DFT results

[r2SCAN] BaSn₂ [I4₁/amd]: colour CIELAB (L*) = 68, colour CIELAB (a*) = -3, colour CIELAB (b*) = -4, colour CIELAB (C*) = 5
[r2SCAN] Sc₃RhPt₂Ga₃ [P6̄2m]: colour CIELAB (L*) = 76, colour CIELAB (a*) = -5, colour CIELAB (b*) = 4, colour CIELAB (C*) = 6
[r2SCAN] PrNiGe [Pnma]: colour CIELAB (L*) = 72, colour CIELAB (a*) = 3, colour CIELAB (b*) = -1, colour CIELAB (C*) = 3
[r2SCAN] Co₂NiAl [I4̄m2]: colour CIELAB (L*) = 79, colour CIELAB (a*) = -2, colour CIELAB (b*) = 0.00, colour CIELAB (C*) = 2
[r2SCAN] NiCu₂Zn [P4/mmm]: colour CIELAB (L*) = 86, colour CIELAB (a*) = -3, colour CIELAB (b*) = 3, colour CIELAB (C*) = 4
[r2SCAN] ZrTaNb14 [Cmmm]: colour CIELAB (L*) = 78, colour CIELAB (a*) = 2, colour CIELAB (b*) = -2, colour CIELAB (C*) = 3
[r2SCAN] Ag₂Nb₃TeS₆ [Amm2]: colour CIELAB (L*) = 68, colour CIELAB (a*) = 2, colour CIELAB (b*) = -5, colour CIELAB (C*) = 5
[r2SCAN] La3MgPt [C2/m]: colour CIELAB (L*) = 83, colour CIELAB (a*) = 1, colour CIELAB (b*) = 6, colour CIELAB (C*) = 6